According to harmonic transition-state theory on rev-vdW-DF2, the elementary step Si$_2$H$_6$_ad → 2 SiH$_3$_ad on Rh(111) with a Cl precoverage of 4.0 × 10¹⁴ atoms/cm² (supercell area of 1.01 nm²) (remark: this method missed its lab check on clean surfaces' barriers; the path may rise further; any barrier to entering the layer is left out; only an estimate, as no saddle converged; further bonds break past the saddle) has a log10 of the reaction probability per collision from the gas (300 °C, if the layer doesn't block it) of 0.0. According to r2SCAN with semicore states, an O atom (bonded to 3 Ga at 1.88 to 2.04 Å) in low-density amorphous structure of InGaZnO$_4$ at 4.75 grams per cubic centimetre (pristine structure from quench run 7) (remark: such values missed their lab check; a learned potential made the glass) has a quadrupole coupling C_Q of ¹⁷O of 5.73 MHz. At the PBEsol level, oxygen-deficient Al-doped rutile TiO$_2$ (2 Ti-site Al and 1 O vacancy in 8 f.u.) (most stable configuration found, (110)-oriented film coherently strained on RuO$_2$, Cm symmetry, ideal rutile axes with a ≤ b) (remark: the same calculation in r2SCAN+rVV10 missed its lab check; the cell is polar, so this may be a frozen ferroelectric's response; r2SCAN+rVV10 missed a lab check of how strain shifts anatase's soft mode; undoped rutile TiO2 comes out much too soft) shows a soft-mode frequency along a of 248 cm-1, a soft-mode frequency along b of 248 cm-1, a soft-mode frequency along c of 132 cm-1, a soft-mode share of the ionic permittivity along a of 0.18, a soft-mode share of the ionic permittivity along b of 0.18 and a soft-mode share of the ionic permittivity along c of 0.26. According to TASK, Al$_2$O$_3$/Al$_{0.25}$Ga$_{0.75}$N(0001) interface with a nearby oxygen vacancy (4.8 Å into amorphous Al$_2$O$_3$ from interface 1 (Ga face, (0001), of Al$_{0.25}$Ga$_{0.75}$N), site bonded to 3 Al) (remark: one site in one model; a nearby site is lower; a lower state of another sort isn't counted; not converged with the cell's size; a lower structure may be missing; the same calculation in HSE06 missed its lab check) has an effective correlation energy U (charge +1) of 0.58 eV. At the ωB97X-D3(BJ) level, the transition state for conversion of SiH$_3$CH$_3$ and HCl into SiH$_3$Cl and CH$_4$ by homogeneous vapor-phase protonolysis (on the singlet potential energy surface) shows a Si-C distance (breaking bond) of 2.12 Å, a Si-C Mayer bond order (breaking bond) of 0.60, a H-Cl distance (breaking bond) of 1.76 Å, a H-Cl Mayer bond order (breaking bond) of 0.33, a Si-Cl distance (forming bond) of 2.59 Å and a Si-Cl Mayer bond order (forming bond) of 0.47. According to DD-RSH-CAM, Cr replacing Ge (CrGe) in cristobalite-like GeSe$_2$ in I$\bar{4}$2d, tetragonal (remark: this method missed its lab check) has a highest stable charge of 1 e and a lowest stable charge of -2 e. According to r2SCAN+rVV10, the etch step (*Si)3SiF + CF2(g) → (*Si)2SiF-CF2-*Si (CF2 inserting into the Si-Si back bond) on Si(111) whose top-layer Si atoms each carry one F (1.15 nm² supercell) (remark: this method missed its lab check on barriers) has an activation barrier (from the adsorbed state) of 0.18 eV, a transition-state energy (relative to the separated reactants) of -0.05 eV, a reverse barrier of 1.16 eV and an overall barrier (largest rise from any state to a later one) of 0.18 eV. According to r2SCAN on r2SCAN+rVV10 geometries, a Cl atom (in Cl2Si; bonded to Si; one of 2 alike) of the adsorbed product of the step O-H* + O-SiCl3* → (O)2SiCl2* + HCl (earlier: SiCl4 binds at O-H and loses Cl as HCl) on am-SiO$_2$ with a surface OH concentration of 4.1 per nm² (areal coverage of 0.69 per square nanometer) (remark: one small patch, and a learned potential made the glass; the surface is metastable, as it has a lower form; the product may have lower forms) has a Bader charge of Cl (ground state) of -0.73 e, a Bader charge of Cl (with the core hole, counting its charge) of 0.06 e, an adsorbate's gain of Bader electrons with the core hole (which overstates the charge transfer) of 0.15 and a range of the initial-state Cl 2p3/2 shifts over the like atoms (highest less lowest) of 0.32 eV. At the r2SCAN+rVV10 level, the etch step *Hf + *OH + HF(g) → *Hf-F + H2O(g) (HF turning OH into H2O) on hydroxylated monoclinic HfO$_2$ ($\bar{1}$11) surface with 2.3 terminal OH/nm² and 2.3 bridging OH/nm² (1.31 nm² supercell) shows a length of the new Hf-F bond in the product of 2.13 Å. At the r2SCAN ΔSCF level, a N interstitial (N$_{i}$) in 4H-SiC (4H polytype, charge +1, on the C site with 4 Si at 1.88 to 1.90 Å, atom: N with 1 C at 1.33 Å and 2 Si at 1.73 to 1.77 Å, part of the defect) (remark: such values missed their lab check; less sure, as charge may have moved towards the hole) shows a core-level N 1s binding-energy shift (relative to N on C's site at charge +1) of -0.96 eV and a final-state (screening) part of the N 1s shift (relative to N on C's site at charge +1) of 0.25 eV. According to r²SCAN, CrB-type HfAl in Cmcm (r2SCAN structure, axes a < c < b) has a ballistic conductance per area (across the (001) plane) of 0.432 ×10¹⁵ S/m², a ballistic conductance per area (across the (100) plane) of 0.831 ×10¹⁵ S/m², a ballistic conductance per area (across the (010) plane) of 0.410 ×10¹⁵ S/m², a ballistic conductance per area (across the (110) plane) of 0.813 ×10¹⁵ S/m², a ballistic conductance per area (across the (101) plane) of 0.743 ×10¹⁵ S/m² and a ballistic conductance per area (across the (011) plane) of 0.428 ×10¹⁵ S/m². According to PBE0-D3(BJ)//ωB97X-D3(BJ), the dissociation of TiF(NH$_3$) into Ti(NH$_3$) and F in the gas phase (remark: not checked against measurements; a ground state's spin is unsure) has a bond dissociation energy at 0 K of 6.24 eV. According to rev-vdW-DF2, As_Al in Al$_3$Ti(110) (Al termination, depth 4.0 Å) has a height of As above the clean surface's top atoms of -3.97 Å, a displacement of As from the lattice site of 0.01 Å, a distance from As to the nearest Ti of 2.57 Å, a distance from As to the nearest Al of 2.92 Å, a Bader charge of As of -1.32 e and a largest displacement of a host atom of 0.15 Å. According to transition-state theory on optB88-vdW//r2SCAN+rVV10 (no better than guessing on published processes), the initial uptake of (cyclopentadienyl)tris(dimethylamido)hafnium after the inhibitor 1,2,4-triazole (100 Pa; a layer with a one-molecule gap in each cell wherever it stays) on pair of bare Cu(111) and, as its reference, amorphous SiO$_2$ with 4.1 OH/nm² (precursor pressure of 10 Pa) (remark: r2SCAN+rVV10 missed its lab check on sticking probabilities; first steps on ideal surfaces, not a film's selectivity; one patch of a glass that a learned potential made; the slab has a lower form; this approach missed its lab check on selectivity; uptake on Cu(111) may be too high) has a log10 of the uptake rate on Cu(111) over that on SiO2 (150 °C) of 0.0 and a log10 of the uptake rate on Cu(111) over that on SiO2 (250 °C) of -0.1. According to rev-vdW-DF2//r2SCAN+rVV10, O/W(110) with 7.1 O atoms nm⁻² adsorbed on the originally clean surface (0.85 nm² supercell) (remark: r2SCAN+rVV10 missed its lab check on level shifts) has a work function of 5.27 eV and a change in work function from the unmodified surface of 0.28 eV. According to ωB97M-V//ωB97X-D3(BJ), the gas-phase dissociation IrF(CO)3⁺ → Ir(CO)3⁺ + F (remark: not checked against measurements) has a dissociation energy at 0 K of 3.36 eV. At the LDA level, Y,Si-codoped polar orthorhombic (Pca2_1) HfO$_2$ with Y on 6.25% and Si on 3.12% of the cation sites and compensating vacancies on 1.56% of the O sites (stress-free, single Hf$_{29}$Y$_2$SiO$_{63}$ special quasirandom structure, collective polarization reversal through the nonpolar tetragonal intermediate) (remark: the same calculation in r2SCAN+rVV10 missed its lab check; real films switch at far lower fields) shows an intrinsic coercive field from the path's steepest slope (forward) of 10.2 MV/cm and an intrinsic coercive field from the path's steepest slope (backward) of 7.4 MV/cm. According to PBEsol, Sb on Al's site in α-Al2O3 in R-3c (charge +2) has an on-site force constant of Sb (softest direction) of 40.1 eV/Å², an on-site force constant of Sb (intermediate direction) of 45.5 eV/Å² and an on-site force constant of Sb (stiffest direction) of 45.5 eV/Å². At the RPBE//rev-vdW-DF2 level, the reaction Ru(acac)2* → Ru(CH3C(O)CHC(CH2)O)(acac)* + H* on Ru(0001) (acac: acetylacetonate) shows an activation barrier from the adsorbed reactant of 0.34 eV. At the r2SCAN-D4/SMD//B3LYP-D4 with 12 explicit outer waters level, the formation of [WF$_7$(OH)]²⁻ from [WOF$_6$]²⁻ and HF in aqueous solution (remark: not checked against measurements, and ωB97M-V/SMD's mean absolute error on binding constants is 1.8 log units) shows a log10 of the equilibrium constant at 25 °C of -13.1. According to PBEsol ΔSCF on r2SCAN+rVV10 geometries, a surface F atom (bonded to Al; level with the adsorbate-free surface's top heavy atom; one of 5 alike) beside reacted AlCl3 (split into AlCl2 (on Al and F) and Cl (on Al)) on AlN(0001) with a 3:4 ratio of adsorbed F to top-layer Al (areal coverage of 1.00 per square nanometer) (remark: its lab check passed, but had no case like this; the slab has an unscreened polarization field; the slab's own field lowers the top's lines by roughly 0.55 eV against the substrate's; other products may be lower) has a core-level F 1s binding energy (from the vacuum level of the adsorbate-free surface, calibrated to one measured line) of 690.05 eV. At the r2SCAN+rVV10 level, the reaction Si-C + CH3OH → Si-OCH3 + H-C of one molecule with one Si-C bond in hydrogenated a-SiCN containing 39 atom % H (Si$_{36}$N$_{22}$C$_{28}$H$_{54}$ supercell) (scission of a representative 1.87 Å bond, with 1 N and 3 C around the attacked silicon and 2 H and 2 Si around the leaving carbon, whose other bonds lie 105°, 113° and 117° from it) (remark: this method missed its lab check on reaction energies; the glass is a bond-switching model) shows a reaction energy (from the free gas and the empty glass, negative if favourable) of 0.15 eV. At the ωB97M-V with measured sublimation enthalpies and rev-vdW-DF2's formation energy of the solid level, the reaction 2 Al(CH3CH(CH2)CH3)3(g) + IrCp(CO)2(g) → IrAl(s) + AlCp(g) + 6 CH3C(CH2)CH3(g) + 2 CO(g) + 3 H2(g) (remark: this method missed its lab check) shows a reaction enthalpy at 298 K of 3.61 eV. At the r²SCAN level, Ni$_3$La$_2$ in Cmce, orthorhombic (crystal structure from r2SCAN, cell edges a, c, b in order of increasing length) shows a ballistic conductance per area (across the (001) plane) of 0.468 ×10¹⁵ S/m², a ballistic conductance per area (across the (100) plane) of 0.464 ×10¹⁵ S/m², a ballistic conductance per area (across the (010) plane) of 0.432 ×10¹⁵ S/m², a ballistic conductance per area (across the (110) plane) of 0.469 ×10¹⁵ S/m², a ballistic conductance per area (across the (101) plane) of 0.462 ×10¹⁵ S/m² and a ballistic conductance per area (across the (011) plane) of 0.453 ×10¹⁵ S/m². At the r²SCAN level, an In atom (neighbours O at 2.14, 2.15, 2.22 and 2.27 Å; H at 1.77 Å; nearest metal Ga at 2.98 Å; 1.77 Å from the defect) at an O vacancy holding one H (charge +1; as H on metal; the missing O was bonded to 2 In and 1 Zn; nearest metals In at 1.9 Å, Zn at 2.3 Å, In at 2.6 Å, Ga at 2.9 Å and Ga at 3.3 Å) in a-In–Ga–Zn–O with cation ratio In:Ga:Zn = 3:2:1 (remark: such values missed their lab check, which had only other elements; a learned potential made the glass; includes a lasting rearrangement of the glass) shows a quadrupole coupling C_Q of ¹¹⁵In of -282 MHz and a field-gradient asymmetry η of 0.27. According to PBEsol, O diffusion along the bcc Mo Σ5[001](310) STGB (remark: the same calculation in r2SCAN missed its lab check) has a migration barrier of the interstitial O (along [001]) of 0.87 eV and a migration barrier of the interstitial O (along [1-30]) of 0.88 eV. At the harmonic transition-state theory on rev-vdW-DF2 level, the elementary step CH$_3$O* + * → CH$_3$* + O* on Co(0001) (remark: this method missed its lab check on barriers) shows a log10 of the forward rate constant in s⁻¹ (200 °C) of -0.6, a log10 of the forward rate constant in s⁻¹ (300 °C) of 1.8, a log10 of the forward rate constant in s⁻¹ (400 °C) of 3.5 and a log10 of the backward rate constant in s⁻¹ (300 °C, per site at unit coverages) of -2.9. At the r2SCAN+rVV10//rev-vdW-DF2 level, SiH$_3$CH$_3$(ads) → SiH$_2$CH$_3$(ads) + H(ads) on Ni-terminated δ-Ni$_2$Si(100) (axes b < a < c) (remark: the same calculation in rev-vdW-DF2 missed its lab check; it probably has a faster way to split) shows an activation barrier from the adsorbed reactant of 0.22 eV and an energy of the transition state relative to the gas-phase reactant of -1.88 eV. At the RPBE//r2SCAN+rVV10 level, the reaction O(surface) + 1/2 S2(g) → S(surface) + 1/2 O2(g) on initially bare wurtzite ZnO(10-10), after replacing 3.0 O per nm² by S (1.34 nm² cell) (remark: not checked against measurements) shows a mean reaction energy (from zero up to this coverage) of 0.50 eV. According to r2SCAN-D4//ωB97X-D3(BJ), the gas-phase dissociative electron attachment e⁻ + ZnHMe → ZnH⁻ + CH3 (remark: not checked against measurements) has a thermochemical threshold energy at 0 K of 2.17 eV. According to r²SCAN, H interstitial in 5:1:3 (In:Ga:Zn) amorphous In-Ga-Zn oxide (N = 168 atoms, sample 1) (remark: a learned potential made the glass; the activation energy is too high, to judge by measurements) has a long-range migration barrier from the deepest site (charge +1) of 1.18 eV. At the PBEsol on r2SCAN geometries level, Ag_i in amorphous As$_2$Se$_3$ (E$_F$ halfway between the valence and conduction band edges) (remark: the same calculation in r2SCAN missed its lab check; a learned potential made the glass; no lower charge was tried; the guest binds to a flaw of the glass in some cells) shows a most stable charge state of -1 e.